First-principles data

YLuO3 [P3m1, No. 156], 50% unlike-species pairs, P3m1 ordering
functional: DFT-PBE
lattice constant a: 3.638 Å
lattice constant c: 17.59 Å
density: 7.706 g/cm³
mean distance to the nearest neighbour: 2.258 Å